1. ordered Ga₀.₄Al₀.₆P (space group I4̄m2), neutral point defect Oᵢ, 50-atom cell, from the pure elements: MACE-MPA-0 (machine-learned potential) ΔEf -2.01 eV
2. barium tantalum oxide (Ba₂Ta₂O₇) (space group Cmcm), neutral point defect Va(Ba) (6-fold site), 44-atom cell, from the pure elements: PET-OMat-S+D3(BJ) (machine-learned potential) ΔEf 9.36 eV
3. HfTi₃C₂N₂ (space group P4/mmm), neutral point defect C(N) (next to 6 Ti), 32-atom cell, from the pure elements: vdW-DF3-opt2 (remark: doubtful: it includes the strain energy of another functional's geometry) ΔEf 1.80 eV
4. SrCdSbBr (space group R3̄m), neutral point defect Cdᵢ, 32-atom cell, from the pure elements: optB88-vdW (remark: doubtful: it includes the strain energy of another functional's geometry) ΔEf 1.48 eV
5. magnesium manganese chromium selenide (MgMnCr₄Se₈) (space group F4̄3m), neutral point defect Mgᵢ, 28-atom cell, from the pure elements: DFT (r2SCAN) ΔEf 0.23 eV
6. ordered PdIn₀.₇₅Al₀.₂₅ (space group R3), neutral point defect Va(Al), 32-atom cell, from the pure elements: PET-MAD-S 1.6 (machine-learned potential) ΔEf 2.23 eV
7. Hf3Si2 (space group P4/mbm), neutral Hf vacancy (6-fold site), 30-atom cell, Hf-rich: optB88-vdW (remark: doubtful: it includes the strain energy of another functional's geometry) ΔEf 3.81 eV
8. calcium copper phosphide (CaCu₂P₂) (space group I4/mmm), neutral point defect Va(Ca), 25-atom cell, from the pure elements: DFT (r2SCAN) ΔEf 2.20 eV
9. barium titanium oxide (Ba₂Ti₅O₉) (space group P4/mmm), neutral point defect Va(O) (site 3 of 4), 32-atom cell, from the pure elements: DFT-PBEsol ΔEf 5.32 eV
10. Hf₂CoAl₃ intermetallic (space group P6₃/mmc), neutral point defect Al(Hf), 36-atom cell, from the pure elements: MACE-MPA-0 (machine-learned potential) ΔEf 0.79 eV
11. Ti₄C₂AsSe (space group P6̄m2), neutral point defect Va(Ti) (site 2 of 2), 32-atom cell, from the pure elements: DFT-PBEsol ΔEf 5.25 eV
12. Sc₈As₃Te₄S (space group R3̄m), neutral point defect As(Sc) (next to 2 As, 1 S and 3 Te), 32-atom cell, from the pure elements: PET-MAD-S 1.6 (machine-learned potential) ΔEf 3.29 eV